Task: estimate the ωB97X-D3(BJ) result for gaseous Co(CO)4⁻ (singlet, anion of: tetracarbonylcobalt).
Answer: zero-point energy 0.901 eV

Task: estimate the r2SCAN+rVV10 on rev-vdW-DF2 geometries result for an ordered monolayer of the aminosilane C16H37NSi (O-H* + R-SiMe2(NMe2) → O-SiMe2R* + HNMe2, R = dodecyl) on OH-terminated α-quartz SiO$_2$(0001) with 9.7 geminal OH groups per nm² (remark: not checked against measurements; a small difference, which magnifies errors).
Answer: reaction energy per added molecule (on going from 1.95 to 2.44 per nm², negative if favourable) -1.1 eV and reaction energy per added molecule (on going from 2.44 to 3.25 per nm², negative if favourable) -0.4 eV